First-principles data

Task: estimate the GGA-PBEsol result for β-quartz GeO2 [P6222].
Answer: volumetric mass density 3.463 g/cc, a 5.408 angstrom and cell length c 5.941 angstrom
Measurements on GeO2 (phase not stated) find a density of 4.228 g/cm³ (298 K).